According to DFT-PBEsol, a neutral carbon vacancy defect in NbZrCN (space group P4/mmm) (cell size N_atoms = 32) has an electronic density of states near the Fermi level (within about 0.4 eV) of 0.366 states/eV per atom.